{"compound": "CdCl2-type CoCl2", "space_group": "R-3m", "method": "PET-OMATPES (a learned potential that was trained on r2SCAN), at its own relaxed structure and not DFT's", "formation energy [eV per atom]": -1.02, "observed": "formation enthalpy -77.8 kcal/mol (298 K)"}
{"compound": "hexagonal intermetallic CaMg2", "space_group": "P63/mmc, no. 194", "method": "rVV10", "lattice constant a [Å]": 6.200, "lattice constant c [Å]": 9.955, "observed": "a = 6.22, c = 10.1 Å (MgZn2 type (C14))"}